CS14 (R-3m, no. 166), (0001) plane strained biaxially by +1.5% by HSE06+D3 => theoretical smallest direct gap 3.783 eV, hole mass (harmonic mean over directions) 2.926 m_e, energy relative to the unstrained cell 0.287 meV/atom, mean in-plane stress, positive in tension 0.165 GPa
C13H6F3I2N (P212121), at 6 GPa by HSE06+D3 => theoretical smallest direct gap 2.504 eV, hole mass (harmonic mean over directions) 1.138 m_e
C3H6N8 (P-1, no. 2) by HSEsol => theoretical smallest direct gap 5.238 eV, hole mass (harmonic mean over directions) 2.532 m_e
MgPd4O8 (R-3m, no. 166), +2.4% shear deformation between [11-20] and [1-100] by HSE06 (remark: doubtful) => theoretical smallest direct gap 1.352 eV